DFT results

Compound	System	Functional	Remark	Log10 of the net rate per site in s⁻¹, ignoring competing reactions (150 °C)	Log10 of the net rate per site in s⁻¹, ignoring competing reactions (250 °C)	Log10 of the net rate per site in s⁻¹, ignoring competing reactions (350 °C)	Log10 of the net rate per site in s⁻¹, ignoring competing reactions (450 °C)
clean W(110) surface	reaction C4H11O3Si* + H2 → Si(nBu)(OH)3 + H* at a full inhibitor layer of butyltrihydroxysilane (bound by Si(nBu)(OH)3 → SiC4H11O3* + ½ H2; 5.4 per nm²), 1.48 nm² cell, gas at 10 Pa	transition-state theory on optB88-vdW//r2SCAN+rVV10	r2SCAN+rVV10 missed its lab check on layers' densities and losses; a higher saddle may lie on the way; may be too slow, as its settled product isn't used	-18.5	-12.9	-10.2	-8.4
amorphous Al2O3 with 7.2 OH per nm², carrying the product of O-H* + Mo(PhEt)2 → O-Mo(PhEt)(PhEt·H)*	reaction Mo(PhEt)(PhEt·H)* + H2 → Mo(PhEt·H)(H2)* + PhEt, 2.22 nm² cell, gas at 10 Pa	transition-state theory on optB88-vdW//r2SCAN+rVV10	not checked against measurements; a lower path may exist; one patch of a glass that a learned potential made; the adsorbed product is no minimum; the slab has a lower form; with estimated vibrations	-18.1	-13.0	-9.6	-7.1
Si₃N₄ (amorphous, 4.3 F and 4.3 NH per nm² of surface)	reaction N-H* + Ru(PhEt)(Et-chd) → N-Ru(PhEt)(Et-chd·H)* (Ru(PhEt)(Et-chd) = (1-ethyl-1,4-cyclohexadiene)(ethylbenzene)ruthenium), 1.16 nm² cell, gas at 10 Pa	transition-state theory on r2SCAN+rVV10	this method missed its lab check on sticking probabilities; a lower path may exist; crowded by its periodic images; its edge-sharing tetrahedra may be unusually reactive; one patch of a glass that a learned potential made; the path runs on past a lower product; the product can fall back, so it assumes a further step that takes 1 s; the saddle may be that of another motion; the slab has a lower form; with estimated vibrations	-20.4	-19.5	-18.9	-18.5
Si(100)(2×1) saturated with one NH₂/H pair per dimer (all NH₂ on one side of the row)	reaction Ru(dmbd)(CO)3 → Ru(dmbd)(CO)2* + CO (Ru(dmbd)(CO)3 = tricarbonyl(2,3-dimethylbutadiene)ruthenium), 1.18 nm² cell, gas at 10 Pa	transition-state theory on ωB97M-V//r2SCAN+rVV10	r2SCAN+rVV10 missed its lab check on sticking probabilities	-12.8	-10.5	-8.9	-7.8